Relaxed structures from a DFT study of S on Pt's site at the 1/2⟨110⟩ 60° dislocation in Pt (Fm-3m)

They can include metastable forms and reference structures, such as a clean host or a free molecule. Learned potentials proposed many of the starting structures, and made any amorphous part.

The defect in the dipole's cell (Pt629S), relaxed in PBEsol with the first 417 atoms held:
630
Lattice="42.2779 0 -0.6929 1.1936 27.1104 0.6847 0 0 8.3149" pbc="T T T"
Pt 19.886 1.14 -0.294
Pt 40.86 10.074 -0.264
Pt 42.398 12.442 -0.335
Pt 14.929 1.365 -0.198
Pt 28.166 5.28 -0.194
Pt 23.306 5.441 -0.23
Pt 25.012 7.633 -0.173
Pt 39.349 7.726 -0.17
Pt 36.134 9.88 -0.16
Pt 41.211 3.319 -0.053
Pt 37.839 5.403 -0.083
Pt 29.799 7.508 -0.136
Pt 34.577 7.553 -0.115
Pt 31.403 9.778 -0.118
Pt 26.667 9.852 -0.117
Pt 28.278 12.093 -0.078
Pt 23.578 12.271 -0.046
Pt 25.168 14.496 0.01
Pt 20.491 14.74 0.061
Pt 22.11 16.962 0.119
Pt 6.497 8.136 0.16
Pt 19.104 19.406 0.208
Pt 20.867 21.591 0.25
Pt 3.283 10.302 0.276
Pt 22.611 23.738 0.27
Pt 1.832 7.935 0.397
Pt 19.376 26.111 0.375
Pt 3.902 3.552 0.641
Pt 0.425 5.613 0.55
Pt 2.385 1.282 0.67
Pt 5.384 5.79 0.67
Pt 7.409 1.505 0.841
Pt 22.359 1.022 1.047
Pt 17.409 1.259 1.143
Pt 24.053 3.176 1.091
Pt 12.444 1.446 1.191
Pt 19.124 3.394 1.151
Pt 9.064 3.68 1.159
Pt 25.738 5.352 1.16
Pt 20.866 5.542 1.173
Pt 15.929 5.752 1.247
Pt 27.405 7.556 1.227
Pt 22.625 7.728 1.214
Pt 41.734 7.829 1.162
Pt 38.498 9.97 1.181
Pt 14.135 3.605 1.255
Pt 35.419 5.313 1.308
Pt 40.266 5.507 1.277
Pt 10.762 5.854 1.346
Pt 32.19 7.507 1.269
Pt 36.963 7.631 1.253
Pt 17.899 7.949 1.26
Pt 13.284 8.148 1.343
Pt 29.034 9.793 1.27
Pt 33.769 9.811 1.255
Pt 24.306 9.941 1.27
Pt 19.616 10.17 1.302
Pt 25.925 12.167 1.324
Pt 42.171 1.156 1.377
Pt 8.763 8.133 1.436
Pt 14.958 10.408 1.369
Pt 21.236 12.392 1.36
Pt 16.558 12.638 1.411
Pt 22.828 14.614 1.423
Pt 2.049 26.11 1.411
Pt 7.009 26.345 1.436
Pt 10.299 10.499 1.458
Pt 11.866 12.784 1.473
Pt 18.149 14.861 1.467
Pt 13.451 15.044 1.499
Pt 8.742 15.061 1.545
Pt 19.773 17.083 1.526
Pt 15.062 17.283 1.539
Pt 10.327 17.362 1.539
Pt 7.154 19.589 1.536
Pt 3.893 21.74 1.505
Pt 8.726 21.892 1.52
Pt 5.439 24.047 1.453
Pt 5.625 10.413 1.583
Pt 7.17 12.741 1.56
Pt 4.032 14.919 1.631
Pt 5.595 17.263 1.58
Pt 21.477 19.298 1.577
Pt 16.719 19.502 1.596
Pt 11.931 19.631 1.558
Pt 13.566 21.857 1.617
Pt 10.327 24.161 1.561
Pt 4.186 8.041 1.68
Pt 0.937 10.184 1.742
Pt 2.468 12.557 1.679
Pt 18.426 21.693 1.653
Pt 20.14 23.853 1.695
Pt 15.229 24.049 1.711
Pt 21.849 25.993 1.715
Pt 11.971 26.372 1.709
Pt 16.908 26.219 1.792
Pt 2.878 5.714 1.933
Pt 1.406 3.435 2.005
Pt 4.893 1.414 2.082
Pt 6.46 3.672 2.175
Pt 42.398 12.442 2.437
Pt 19.886 1.14 2.478
Pt 9.943 1.492 2.474
Pt 21.594 3.28 2.498
Pt 23.306 5.441 2.541
Pt 40.859 10.074 2.507
Pt 14.929 1.365 2.573
Pt 16.637 3.508 2.587
Pt 28.166 5.28 2.577
Pt 18.411 5.65 2.59
Pt 8.079 5.824 2.644
Pt 29.799 7.508 2.636
Pt 25.012 7.633 2.599
Pt 39.349 7.726 2.602
Pt 20.252 7.835 2.617
Pt 36.134 9.88 2.612
Pt 41.211 3.319 2.719
Pt 11.615 3.668 2.662
Pt 37.839 5.403 2.688
Pt 13.394 5.828 2.683
Pt 34.577 7.553 2.657
Pt 15.576 8.061 2.684
Pt 31.403 9.778 2.654
Pt 26.667 9.852 2.654
Pt 21.955 10.049 2.667
Pt 17.285 10.295 2.717
Pt 28.278 12.093 2.694
Pt 23.578 12.271 2.726
Pt 11.017 8.177 2.773
Pt 12.629 10.482 2.798
Pt 18.898 12.518 2.77
Pt 14.214 12.732 2.826
Pt 25.168 14.496 2.782
Pt 20.491 14.74 2.833
Pt 2.986 23.939 2.84
Pt 4.534 26.236 2.789
Pt 6.497 8.136 2.932
Pt 7.97 10.47 2.898
Pt 9.519 12.784 2.899
Pt 15.803 14.967 2.87
Pt 11.096 15.078 2.904
Pt 22.11 16.962 2.891
Pt 17.423 17.193 2.923
Pt 7.96 17.331 2.938
Pt 12.695 17.344 2.923
Pt 4.767 19.512 2.939
Pt 9.541 19.634 2.925
Pt 6.312 21.83 2.886
Pt 11.142 21.902 2.95
Pt 7.883 24.131 2.87
Pt 9.486 26.403 2.935
Pt 3.283 10.302 3.048
Pt 4.817 12.664 3.001
Pt 6.387 15.004 2.968
Pt 3.231 17.173 3.01
Pt 19.104 19.406 2.98
Pt 14.325 19.58 2.967
Pt 20.867 21.591 3.021
Pt 15.994 21.783 3.035
Pt 22.611 23.738 3.042
Pt 12.779 24.121 3.044
Pt 1.679 14.814 3.077
Pt 17.681 23.958 3.103
Pt 19.376 26.111 3.147
Pt 1.832 7.935 3.169
Pt 14.443 26.308 3.173
Pt 0.425 5.613 3.322
Pt 2.385 1.282 3.441
Pt 3.902 3.552 3.412
Pt 5.385 5.79 3.442
Pt 7.409 1.505 3.613
Pt 22.359 1.022 3.818
Pt 17.409 1.259 3.915
Pt 24.053 3.176 3.863
Pt 19.124 3.394 3.923
Pt 9.064 3.68 3.931
Pt 25.738 5.352 3.931
Pt 20.866 5.543 3.944
Pt 41.734 7.829 3.933
Pt 12.444 1.446 3.963
Pt 14.135 3.605 4.027
Pt 40.266 5.507 4.048
Pt 15.929 5.752 4.018
Pt 32.19 7.507 4.04
Pt 27.405 7.556 3.998
Pt 36.963 7.631 4.025
Pt 22.625 7.728 3.986
Pt 17.9 7.949 4.032
Pt 29.034 9.793 4.042
Pt 33.769 9.811 4.026
Pt 24.306 9.941 4.042
Pt 38.498 9.97 3.953
Pt 42.171 1.156 4.149
Pt 35.419 5.313 4.079
Pt 10.763 5.854 4.118
Pt 13.284 8.148 4.114
Pt 19.616 10.17 4.074
Pt 14.958 10.408 4.14
Pt 25.925 12.167 4.095
Pt 21.236 12.392 4.132
Pt 8.763 8.133 4.208
Pt 10.299 10.499 4.23
Pt 16.558 12.638 4.183
Pt 11.866 12.784 4.245
Pt 22.828 14.614 4.195
Pt 18.149 14.861 4.239
Pt 5.439 24.047 4.225
Pt 2.049 26.11 4.182
Pt 7.009 26.345 4.208
Pt 7.17 12.741 4.331
Pt 13.451 15.044 4.271
Pt 8.742 15.061 4.316
Pt 19.773 17.083 4.298
Pt 15.062 17.283 4.311
Pt 10.327 17.362 4.311
Pt 21.477 19.298 4.349
Pt 7.153 19.589 4.308
Pt 11.931 19.631 4.33
Pt 3.893 21.74 4.277
Pt 8.726 21.892 4.292
Pt 10.327 24.161 4.332
Pt 5.625 10.413 4.355
Pt 2.468 12.557 4.45
Pt 4.032 14.919 4.403
Pt 5.595 17.263 4.352
Pt 16.719 19.502 4.367
Pt 18.426 21.693 4.425
Pt 13.566 21.857 4.389
Pt 4.186 8.041 4.452
Pt 0.937 10.184 4.514
Pt 20.14 23.853 4.467
Pt 15.229 24.049 4.482
Pt 21.849 25.992 4.487
Pt 11.971 26.372 4.48
Pt 16.908 26.219 4.564
Pt 2.878 5.714 4.705
Pt 1.406 3.435 4.777
Pt 4.894 1.414 4.854
Pt 6.46 3.672 4.947
Pt 19.886 1.14 5.25
Pt 9.943 1.492 5.246
Pt 42.398 12.442 5.208
Pt 14.929 1.365 5.345
Pt 21.594 3.28 5.27
Pt 28.166 5.28 5.349
Pt 23.306 5.441 5.313
Pt 40.859 10.074 5.279
Pt 16.638 3.508 5.359
Pt 11.615 3.668 5.433
Pt 18.412 5.65 5.362
Pt 8.079 5.824 5.416
Pt 29.799 7.508 5.408
Pt 25.012 7.633 5.37
Pt 34.577 7.553 5.428
Pt 39.349 7.726 5.373
Pt 20.252 7.835 5.389
Pt 31.403 9.778 5.425
Pt 26.667 9.852 5.426
Pt 36.134 9.88 5.384
Pt 21.955 10.049 5.439
Pt 41.211 3.319 5.491
Pt 37.839 5.403 5.46
Pt 13.394 5.828 5.455
Pt 15.576 8.061 5.456
Pt 11.017 8.177 5.545
Pt 17.285 10.295 5.489
Pt 28.278 12.093 5.466
Pt 23.578 12.271 5.498
Pt 18.898 12.518 5.542
Pt 12.629 10.482 5.569
Pt 14.214 12.732 5.597
Pt 25.168 14.495 5.554
Pt 20.491 14.74 5.604
Pt 15.803 14.967 5.641
Pt 2.986 23.939 5.612
Pt 7.883 24.131 5.642
Pt 4.534 26.236 5.56
Pt 6.497 8.136 5.703
Pt 7.97 10.47 5.67
Pt 9.519 12.784 5.67
Pt 6.387 15.004 5.739
Pt 11.096 15.078 5.675
Pt 22.11 16.962 5.663
Pt 17.423 17.193 5.695
Pt 7.96 17.331 5.71
Pt 12.695 17.344 5.695
Pt 4.767 19.512 5.711
Pt 9.541 19.634 5.697
Pt 14.325 19.58 5.739
Pt 6.312 21.83 5.658
Pt 11.142 21.902 5.722
Pt 9.486 26.403 5.706
Pt 3.283 10.302 5.819
Pt 4.817 12.664 5.772
Pt 1.679 14.814 5.848
Pt 3.231 17.173 5.782
Pt 19.104 19.406 5.751
Pt 20.867 21.591 5.793
Pt 15.994 21.783 5.807
Pt 22.61 23.738 5.813
Pt 12.779 24.121 5.815
Pt 1.832 7.935 5.94
Pt 17.68 23.958 5.875
Pt 19.376 26.111 5.919
Pt 14.443 26.308 5.944
Pt 0.425 5.613 6.093
Pt 2.385 1.282 6.213
Pt 3.902 3.552 6.184
Pt 5.385 5.79 6.213
Pt 7.409 1.505 6.384
Pt 22.359 1.022 6.59
Pt 24.053 3.176 6.634
Pt 17.409 1.259 6.687
Pt 12.444 1.446 6.735
Pt 19.124 3.394 6.695
Pt 9.064 3.68 6.702
Pt 25.738 5.352 6.703
Pt 20.866 5.543 6.716
Pt 41.734 7.829 6.705
Pt 38.498 9.97 6.725
Pt 14.135 3.605 6.798
Pt 40.266 5.507 6.82
Pt 15.929 5.752 6.79
Pt 32.19 7.507 6.812
Pt 27.405 7.556 6.77
Pt 36.963 7.631 6.797
Pt 22.625 7.728 6.758
Pt 17.9 7.949 6.803
Pt 29.034 9.793 6.814
Pt 33.769 9.811 6.798
Pt 24.306 9.941 6.814
Pt 19.616 10.17 6.846
Pt 42.171 1.156 6.921
Pt 35.419 5.313 6.851
Pt 10.762 5.854 6.889
Pt 13.284 8.148 6.886
Pt 14.958 10.408 6.912
Pt 25.925 12.167 6.867
Pt 21.236 12.392 6.904
Pt 8.763 8.133 6.98
Pt 10.299 10.499 7.002
Pt 16.558 12.638 6.954
Pt 11.866 12.784 7.017
Pt 22.828 14.614 6.966
Pt 18.149 14.861 7.011
Pt 13.451 15.044 7.042
Pt 3.893 21.74 7.048
Pt 5.439 24.047 6.996
Pt 2.049 26.11 6.954
Pt 7.009 26.345 6.979
Pt 5.625 10.413 7.126
Pt 7.17 12.741 7.103
Pt 8.742 15.061 7.088
Pt 19.773 17.083 7.07
Pt 5.595 17.263 7.123
Pt 15.062 17.283 7.083
Pt 10.327 17.362 7.083
Pt 21.477 19.298 7.12
Pt 16.719 19.502 7.139
Pt 7.153 19.589 7.08
Pt 11.931 19.631 7.101
Pt 8.726 21.892 7.063
Pt 10.327 24.161 7.104
Pt 4.186 8.041 7.224
Pt 2.468 12.557 7.222
Pt 4.032 14.919 7.174
Pt 18.426 21.693 7.196
Pt 13.566 21.857 7.16
Pt 20.14 23.853 7.239
Pt 0.937 10.184 7.286
Pt 15.229 24.049 7.254
Pt 21.849 25.992 7.259
Pt 16.908 26.219 7.336
Pt 11.971 26.372 7.252
Pt 1.406 3.435 7.549
Pt 2.878 5.714 7.477
Pt 4.893 1.414 7.625
Pt 6.46 3.672 7.718
Pt 9.943 1.492 8.018
Pt 21.594 3.28 8.042
Pt 16.637 3.508 8.131
Pt 18.411 5.65 8.134
Pt 11.615 3.668 8.205
Pt 8.079 5.824 8.187
Pt 13.393 5.828 8.227
Pt 20.252 7.835 8.16
Pt 15.576 8.061 8.227
Pt 21.955 10.049 8.211
Pt 11.017 8.177 8.317
Pt 17.285 10.295 8.261
Pt 12.629 10.482 8.341
Pt 18.898 12.518 8.314
Pt 4.533 26.236 8.332
Pt 7.97 10.47 8.442
Pt 14.214 12.732 8.369
Pt 9.519 12.784 8.442
Pt 15.803 14.967 8.413
Pt 11.096 15.078 8.447
Pt 6.312 21.83 8.429
Pt 2.986 23.939 8.384
Pt 7.883 24.131 8.414
Pt 4.817 12.664 8.544
Pt 6.387 15.004 8.511
Pt 17.423 17.193 8.467
Pt 7.96 17.331 8.482
Pt 12.695 17.344 8.467
Pt 4.767 19.512 8.483
Pt 9.541 19.634 8.468
Pt 14.325 19.58 8.511
Pt 11.142 21.902 8.493
Pt 9.485 26.403 8.478
Pt 1.679 14.814 8.62
Pt 3.231 17.173 8.554
Pt 15.994 21.783 8.578
Pt 17.68 23.958 8.647
Pt 12.779 24.121 8.587
Pt 14.443 26.308 8.716
Pt 24.825 0.921 -0.364
Pt 29.761 0.768 -0.261
Pt 26.504 3.09 -0.282
Pt 39.262 14.586 -0.263
Pt 37.697 12.221 -0.212
Pt 31.407 2.978 -0.133
Pt 33.006 5.248 -0.097
Pt 32.986 12.083 -0.123
Pt 29.863 14.354 -0.053
Pt 34.558 14.405 -0.142
Pt 34.711 0.782 -0.023
Pt 39.678 1.032 0.009
Pt 36.289 3.094 -0.033
Pt 31.441 16.66 -0.04
Pt 26.774 16.727 0.052
Pt 28.457 18.988 0.077
Pt 30.903 21.276 0.11
Pt 23.83 19.178 0.159
Pt 25.775 21.379 0.171
Pt 27.572 23.541 0.179
Pt 29.284 25.698 0.261
Pt 24.322 25.879 0.28
Pt 32.584 23.434 0.358
Pt 34.284 25.613 0.584
Pt 39.326 25.86 0.741
Pt 36.37 21.343 0.806
Pt 37.811 23.59 0.767
Pt 42.798 23.828 0.778
Pt 41.315 21.533 0.865
Pt 27.29 0.837 1.04
Pt 39.906 19.207 1.015
Pt 40.05 12.329 1.114
Pt 41.608 14.701 1.06
Pt 38.449 16.84 1.138
Pt 28.957 3.02 1.162
Pt 30.592 5.238 1.246
Pt 35.341 12.138 1.224
Pt 36.913 14.475 1.187
Pt 35.227 19.01 1.238
Pt 32.245 0.738 1.264
Pt 33.85 3.007 1.321
Pt 30.632 12.062 1.289
Pt 32.21 14.363 1.291
Pt 33.759 16.694 1.273
Pt 37.19 0.906 1.398
Pt 38.744 3.203 1.352
Pt 27.514 14.404 1.367
Pt 29.105 16.654 1.392
Pt 30.728 18.957 1.413
Pt 24.444 16.837 1.475
Pt 26.157 19.07 1.506
Pt 28.272 21.305 1.519
Pt 2.383 19.417 1.588
Pt 33.622 21.321 1.596
Pt 23.314 21.48 1.601
Pt 30.074 23.474 1.568
Pt 25.086 23.631 1.607
Pt 26.8 25.781 1.631
Pt 0.87 17.069 1.682
Pt 31.767 25.669 1.787
Pt 35.246 23.449 2.02
Pt 36.82 25.721 2.098
Pt 41.836 25.991 2.118
Pt 40.329 23.715 2.178
Pt 42.28 19.314 2.332
Pt 38.88 21.43 2.257
Pt 24.826 0.921 2.408
Pt 40.795 16.959 2.444
Pt 29.763 0.773 2.52
Pt 26.505 3.09 2.491
Pt 39.262 14.586 2.509
Pt 37.547 19.102 2.497
Pt 31.41 2.981 2.639
Pt 32.985 12.079 2.646
Pt 37.697 12.223 2.559
Pt 34.559 14.397 2.625
Pt 36.107 16.728 2.595
Pt 36.291 3.095 2.738
Pt 33.007 5.249 2.674
Pt 29.863 14.354 2.719
Pt 31.434 16.64 2.731
Pt 32.976 18.984 2.731
Pt 34.719 0.794 2.751
Pt 39.684 1.037 2.78
Pt 26.773 16.726 2.823
Pt 28.456 18.985 2.849
Pt 23.829 19.178 2.932
Pt 30.915 21.287 2.868
Pt 25.774 21.38 2.946
Pt 1.473 21.638 2.912
Pt 27.58 23.544 2.948
Pt 29.286 25.704 3.038
Pt 32.646 23.447 3.088
Pt 24.323 25.879 3.052
Pt 34.31 25.635 3.348
Pt 37.851 23.597 3.536
Pt 42.805 23.828 3.549
Pt 39.351 25.87 3.513
Pt 36.394 21.343 3.553
Pt 41.325 21.533 3.634
Pt 27.292 0.836 3.814
Pt 41.608 14.702 3.831
Pt 39.906 19.208 3.786
Pt 28.959 3.016 3.934
Pt 40.049 12.329 3.885
Pt 38.448 16.84 3.906
Pt 32.246 0.736 4.036
Pt 30.591 5.238 4.018
Pt 35.341 12.134 3.994
Pt 36.912 14.471 3.956
Pt 35.239 18.993 4.019
Pt 33.849 3.009 4.094
Pt 38.746 3.205 4.125
Pt 30.631 12.06 4.061
Pt 32.209 14.348 4.063
Pt 27.514 14.402 4.139
Pt 33.768 16.645 4.05
Pt 37.199 0.91 4.171
Pt 29.101 16.655 4.166
Pt 24.444 16.837 4.247
Pt 30.728 18.961 4.187
Pt 26.159 19.069 4.278
Pt 28.271 21.309 4.274
Pt 33.679 21.282 4.347
Pt 30.107 23.483 4.335
Pt 2.382 19.417 4.361
Pt 23.315 21.481 4.373
Pt 25.092 23.633 4.379
Pt 26.804 25.78 4.403
Pt 0.871 17.07 4.453
Pt 31.809 25.618 4.557
Pt 35.316 23.512 4.749
Pt 40.339 23.715 4.949
Pt 36.85 25.739 4.872
Pt 41.842 25.992 4.892
Pt 38.881 21.429 5.031
Pt 42.278 19.314 5.105
Pt 24.826 0.921 5.179
Pt 40.793 16.959 5.216
Pt 29.771 0.755 5.286
Pt 26.506 3.09 5.263
Pt 37.697 12.221 5.331
Pt 39.261 14.584 5.28
Pt 37.557 19.089 5.268
Pt 31.408 2.977 5.411
Pt 33.006 5.249 5.446
Pt 32.986 12.078 5.421
Pt 34.559 14.391 5.403
Pt 36.107 16.708 5.368
Pt 34.717 0.791 5.525
Pt 36.29 3.095 5.51
Pt 29.863 14.353 5.491
Pt 31.429 16.629 5.504
Pt 32.974 18.945 5.502
Pt 39.682 1.034 5.553
Pt 26.774 16.727 5.596
Pt 28.459 18.991 5.622
Pt 30.786 21.27 5.635
Pt 23.831 19.179 5.702
Pt 25.779 21.381 5.716
Pt 1.469 21.638 5.686
Pt 27.588 23.54 5.719
Pt 29.292 25.697 5.806
Pt 24.324 25.88 5.823
Pt 32.661 23.333 5.918
Pt 34.3 25.625 6.126
Pt 36.399 21.336 6.324
Pt 37.844 23.599 6.315
Pt 42.8 23.827 6.323
Pt 39.342 25.866 6.29
Pt 41.31 21.532 6.409
Pt 27.292 0.833 6.583
Pt 41.608 14.701 6.603
Pt 39.904 19.206 6.562
S 34.079 21.509 6.603
Pt 28.957 3.016 6.704
Pt 40.049 12.328 6.657
Pt 36.913 14.47 6.731
Pt 38.446 16.837 6.68
Pt 32.24 0.729 6.809
Pt 30.591 5.237 6.789
Pt 30.632 12.061 6.833
Pt 35.341 12.136 6.769
Pt 32.211 14.36 6.839
Pt 33.756 16.68 6.844
Pt 35.238 18.971 6.792
Pt 37.191 0.907 6.943
Pt 33.848 3.006 6.866
Pt 38.745 3.204 6.896
Pt 27.514 14.403 6.91
Pt 29.104 16.657 6.939
Pt 24.444 16.837 7.018
Pt 30.739 18.961 6.961
Pt 26.158 19.068 7.05
Pt 2.382 19.418 7.132
Pt 28.273 21.307 7.066
Pt 23.313 21.48 7.144
Pt 30.086 23.46 7.114
Pt 25.088 23.631 7.149
Pt 0.87 17.069 7.225
Pt 26.801 25.78 7.173
Pt 31.782 25.621 7.313
Pt 35.171 23.409 7.574
Pt 36.799 25.703 7.642
Pt 40.321 23.711 7.725
Pt 41.832 25.989 7.664
Pt 38.858 21.427 7.803
Pt 42.279 19.314 7.876
Pt 40.794 16.958 7.987
Pt 36.108 16.72 8.147
Pt 37.547 19.095 8.052
Pt 32.979 19.186 8.266
Pt 1.465 21.638 8.457
